compound	symmetry	case	theory	remark	net spin magnetic moment m_s at defect charge -4 [μ_B]
o-hafnium oxide	Pca2_1	defect pair of substitutional C on the O site and substitutional Si on the Hf site	hybrid DFT (HSE06)	some electrons of C_O–Si_Hf(-4) may be the host's own	0